The point defect Se_Si in diamond cubic Si (Fd-3m) (charge +1, spin 1/2, about Td symmetry, nucleus: Si with 4 Si at 2.35 to 2.36 Å, 3.86 Å from the atom with the most spin, mean of 12 alike) was studied in HSE06 hybrid DFT, where its net spin on the atom (in its Voronoi cell) equals 0.006 electrons and its net p spin on the atom (in its PAW sphere) equals 0.001 electrons.